DFT results

Crystal, Symmetry, System, Method, Remark, Result
PH2 adsorbed on Si-terminated NiSi2(111), -, -, rev-vdW-DF2, -, "d(P_ads–Si_surf), shortest 2.28 Å; P–H bond length in the adsorbate 1.44 Å"
amorphous InGaZnO₄, -, "Zn atom (bonded to 4 O at 1.93 to 2.05 Å), defect-free, melt-quenched sample 8", r2SCAN with semicore states, such values missed their lab check; a learned potential made the glass, C_Q(⁶⁷Zn) -24.0 MHz
Rh-Hg compound RhHg₂, P4/mmm, r2SCAN-optimized geometry, LAK, -, "ρλ along the a axis at constant λ 14.8 ×10⁻¹⁶ Ω m²; resistivity–mean free path product for transport along c, constant-λ approximation 18.8 ×10⁻¹⁶ Ω m²; ρλ product (constant mean free path, from the direction-averaged conductivity) 15.9 ×10⁻¹⁶ Ω m²"
C₂H₄ on β-Si₃N₄(0001) with surface coverages of 6.0 OH/nm² and 6.0 NH/nm², -, 0.67 intact molecules per nm², r2SCAN+rVV10, "the surface is metastable, as it has a lower form", shortest non-bonded adsorbate C to surface H distance 2.71 Å; largest change in C-C bond length on adsorption 0.002 Å; largest C-H bond length change upon adsorption 0.001 Å